DFT results

Within optB88-vdW on rev-vdW-DF2 geometries, an ordered monolayer of the carboxylic acid C7H5F9O2 (R-COOH → RCOO* + ½ H2, R = 1H,1H,2H,2H-perfluorohexyl) on bare (111)-oriented iridium surface (Γ = 3.14 molecules nm⁻², 2/cell) (remark: not checked against measurements; a thicker slab probably binds a little more strongly) is found to have a per-molecule reaction energy ΔEr (from the uncoated surface and gaseous reactant, ΔEr < 0 favorable) of -1.47 eV. Within optB88-vdW on rev-vdW-DF2 geometries, an ordered monolayer of the phosphonic acid C11H26NO3P (R-PO(OH)2 → RPO3H* + ½ H2, R = 11-aminoundecyl) on bare (100)-oriented copper surface (Γ = 4.51 molecules nm⁻², 2/cell) (remark: not checked against measurements) is found to have a per-molecule reaction energy ΔEr (from the uncoated surface and gaseous reactant, ΔEr < 0 favorable) of -3.23 eV. Within optB88-vdW on rev-vdW-DF2 geometries, an ordered monolayer of the sulfonic acid C18H38O3S (R-SO3H → RSO3* + H*, R = octadecyl, H* on a surface anion) on adsorbate-free wurtzite-structure ZnO(10-10) (Γ = 2.39 molecules nm⁻², 2/cell) (remark: not checked against measurements) is found to have a per-molecule reaction energy ΔEr (from the uncoated surface and gaseous reactant, ΔEr < 0 favorable) of -4.82 eV. An ordered monolayer of the carboxylic acid C3H6O2 (R-COOH → RCOO* + ½ H2, R = ethyl) on bare (111)-oriented rhodium surface (Γ = 4.6 molecules nm⁻², 2/cell) was studied in rev-vdW-DF2 (remark: not checked against measurements), where its per-molecule reaction energy ΔEr (from the uncoated surface and gaseous reactant, ΔEr < 0 favorable) equals -1.03 eV, its area-normalized reaction energy with respect to the uncoated substrate and the vapor (negative values favorable) equals -4.7 eV/nm² and its work function of the bare surface equals 5.46 eV. An ordered monolayer of C6H6O (R-OH → RO* + ½ H2, R = phenyl) on bare RuAl(110) (3.19 molecules per nm², 2 per cell) was studied in BEEF-vdW on rev-vdW-DF2 geometries (remark: not checked against measurements; r2SCAN+rVV10's magnetism here may be an artefact; a ring has leant over, and binds through its carbons), where its per-molecule reaction energy ΔEr (from the uncoated surface and gaseous reactant, ΔEr < 0 favorable) equals -0.87 eV. An ordered monolayer of the thiol C6H6S (R-SH → RS* + ½ H2, R = phenyl) on unmodified NiAl (110) surface (Γ = 3.46 molecules nm⁻², 2/cell) was studied in optB88-vdW on rev-vdW-DF2 geometries (remark: not checked against measurements), where its per-molecule reaction energy ΔEr (from the uncoated surface and gaseous reactant, ΔEr < 0 favorable) equals -1.47 eV. An ordered monolayer of the carboxylic acid C7H6O2 (R-COOH → RCOO* + ½ H2, R = phenyl) on bare (111)-oriented aluminum surface (Γ = 4.84 molecules nm⁻², 2/cell) was studied in r2SCAN+rVV10 on rev-vdW-DF2 geometries (remark: not checked against measurements; a thicker slab binds a little more weakly), where its per-molecule reaction energy ΔEr (from the uncoated surface and gaseous reactant, ΔEr < 0 favorable) equals -2.20 eV.